{"formula": "monoclinic YCsAs2S7", "sg": "C2", "xc": "r²SCAN+rVV10", "average Bader volume per Cs atom [Å^3]": 39.1, "average Bader volume per Y atom [Å^3]": 14.8, "average Bader volume per As atom [Å^3]": 14.3, "average Bader volume per S atom [Å^3]": 32.3}
{"formula": "monoclinic C2H12ClNNa2O8P2", "sg": "P21/m", "xc": "r²SCAN+rVV10", "average Bader volume per Cl atom [Å^3]": 35.2}
{"formula": "tetragonal Sc5Te", "sg": "P4/mmm", "xc": "DFT-r2SCAN", "average Bader volume per Sc atom [Å^3]": 19.9, "average Bader volume per Te atom [Å^3]": 35.4}
{"formula": "tetragonal Ga6Dy", "sg": "P4/nbm", "xc": "DFT-r2SCAN", "average Bader volume per Dy atom [Å^3]": 18.0, "average Bader volume per Ga atom [Å^3]": 18.9}
{"formula": "rhombohedral Co7Y2", "sg": "R-3m", "xc": "DFT-r2SCAN", "average Bader volume per Y atom [Å^3]": 14.5, "average Bader volume per Co atom [Å^3]": 14.4}
{"formula": "Ag2WTe4O12", "sg": "C2/c", "xc": "DFT-r2SCAN", "average Bader volume per Ag atom [Å^3]": 18.2, "average Bader volume per W atom [Å^3]": 9.1, "average Bader volume per Te atom [Å^3]": 17.2, "average Bader volume per O atom [Å^3]": 13.9}
{"formula": "La2YRh", "sg": "Pnma", "xc": "DFT-r2SCAN", "average Bader volume per La atom [Å^3]": 31.1, "average Bader volume per Y atom [Å^3]": 25.5, "average Bader volume per Rh atom [Å^3]": 33.5}
{"formula": "monoclinic PdMg11Ca", "sg": "C2/m", "xc": "DFT-r2SCAN", "average Bader volume per Ca atom [Å^3]": 17.2, "average Bader volume per Mg atom [Å^3]": 15.4, "average Bader volume per Pd atom [Å^3]": 72.7}
{"formula": "HfNbMoZn", "sg": "P4mm", "xc": "DFT-r2SCAN", "average Bader volume per Hf atom [Å^3]": 15.3, "average Bader volume per Nb atom [Å^3]": 16.2, "average Bader volume per Mo atom [Å^3]": 19.9, "average Bader volume per Zn atom [Å^3]": 17.5}
{"formula": "monoclinic GaAu8Cu2", "sg": "C2/m", "xc": "DFT-r2SCAN", "average Bader volume per Cu atom [Å^3]": 11.1, "average Bader volume per Au atom [Å^3]": 18.2, "average Bader volume per Ga atom [Å^3]": 12.7}
{"formula": "TiIr4Zn3", "sg": "I4/mmm", "xc": "DFT-r2SCAN", "average Bader volume per Ti atom [Å^3]": 8.3, "average Bader volume per Ir atom [Å^3]": 18.2, "average Bader volume per Zn atom [Å^3]": 9.7}
{"formula": "monoclinic Ti6ON5", "sg": "C2/m", "xc": "DFT-r2SCAN", "average Bader volume per Ti atom [Å^3]": 7.9, "average Bader volume per O atom [Å^3]": 11.0, "average Bader volume per N atom [Å^3]": 11.3}
{"formula": "monoclinic BaTi3B4O12", "sg": "C2", "xc": "r²SCAN+U", "average Bader volume per Ba atom [Å^3]": 21.3, "average Bader volume per Ti atom [Å^3]": 7.9, "average Bader volume per B atom [Å^3]": 1.5, "average Bader volume per O atom [Å^3]": 13.8}
{"formula": "monoclinic In2ZnCu2S5", "sg": "Cm", "xc": "DFT-r2SCAN", "average Bader volume per Cu atom [Å^3]": 14.2, "average Bader volume per Zn atom [Å^3]": 13.4, "average Bader volume per In atom [Å^3]": 18.7, "average Bader volume per S atom [Å^3]": 25.9}
{"formula": "monoclinic W4Ti", "sg": "C2/m", "xc": "DFT-r2SCAN", "average Bader volume per Ti atom [Å^3]": 9.8, "average Bader volume per W atom [Å^3]": 17.4}
{"formula": "ZrNiPdSn", "sg": "F-43m", "xc": "DFT-r2SCAN", "average Bader volume per Zr atom [Å^3]": 13.6, "average Bader volume per Ni atom [Å^3]": 15.2, "average Bader volume per Pd atom [Å^3]": 18.8, "average Bader volume per Sn atom [Å^3]": 19.3}